Simulation summary

Pt2TaSe4Te2 in C2/m, monoclinic
functional: DFT-LDA
density of states within about 0.2 eV of the Fermi level: 0.641 states/eV per atom

SrAgMnAs2 in I-4m2, on the lattice of SrCuMnAs2
functional: r²SCAN
density of states within about 0.2 eV of the Fermi level: 0.242 states/eV per atom
spin polarisation near the Fermi level: 73.71 %
largest spin moment on one atom: 3.996 μB

Ge2Sn in I4/mmm, tetragonal
functional: r²SCAN
density of states within about 0.2 eV of the Fermi level: 0.501 states/eV per atom

L10 NiPt, pressurized to 16 GPa
functional: AM05
density of states within about 0.2 eV of the Fermi level: 1.756 states/eV per atom

Ni2LaGe2 in I4/mmm, tetragonal
functional: GGA-PBE
density of states within about 0.2 eV of the Fermi level: 0.787 states/eV per atom

Sn4CuAu3 in P2/m, monoclinic, -1.5% strain applied along the [001] axis
functional: PBEsol+D3(BJ)
density of states within about 0.2 eV of the Fermi level: 0.337 states/eV per atom

HfZr2VN4 in C2/m
functional: SCAN
density of states within about 0.2 eV of the Fermi level: 0.202 states/eV per atom
spin polarisation near the Fermi level: -40.18 %
largest spin moment on one atom: 1.989 μB

Hf2TiC2N in I4mm, tetragonal, -4.5% strain applied along the [110] axis
functional: LAK
density of states within about 0.2 eV of the Fermi level: 0.203 states/eV per atom

Li2Ag4ZnPb in R-3m
functional: rSCAN
density of states within about 0.2 eV of the Fermi level: 0.264 states/eV per atom

ordered Si0.5Sn0.5 in P3m1, trigonal
functional: GGA-PBEsol
density of states within about 0.2 eV of the Fermi level: 0.168 states/eV per atom

PdCo3 in Imm2, orthorhombic, uniaxially strained by -3% along [100], zero transverse strain
functional: r²SCAN
density of states within about 0.2 eV of the Fermi level: 0.775 states/eV per atom
mean Fermi velocity: 3.762 10⁵ m/s
spin polarisation near the Fermi level: -69.50 %
largest spin moment on one atom: 1.911 μB

Fe2CoPdB2 in Cm
functional: GGA-PBEsol
density of states within about 0.2 eV of the Fermi level: 0.855 states/eV per atom
spin polarisation near the Fermi level: -43.76 %
largest spin moment on one atom: 2.161 μB

NbHfSiGe in Pmmm
functional: GGA-PBE
density of states within about 0.2 eV of the Fermi level: 0.568 states/eV per atom
mean Fermi velocity: 5.258 10⁵ m/s

AuLa2Ge3Si3 in Amm2, orthorhombic, pressurized to 2 GPa
functional: GGA-PBEsol
density of states within about 0.2 eV of the Fermi level: 0.259 states/eV per atom

TaTi in Cmmm, orthorhombic, lattice fixed to that of HfTa
functional: RPBE
density of states within about 0.2 eV of the Fermi level: 1.972 states/eV per atom
mean Fermi velocity: 3.193 10⁵ m/s

Sc2BGe2 in I4/mmm, tetragonal
functional: GGA-PBE
density of states within about 0.2 eV of the Fermi level: 0.572 states/eV per atom
Drude plasma energy (mean over directions): 3.795 eV
Drude plasma energy (in the basal plane): 3.023 eV
Drude plasma energy (along c): 4.993 eV
resistivity times mean free path, ρλ (mean over directions): 15.99 10⁻¹⁶ Ω m²
resistivity times mean free path, ρλ (in the basal plane): 21.43 10⁻¹⁶ Ω m²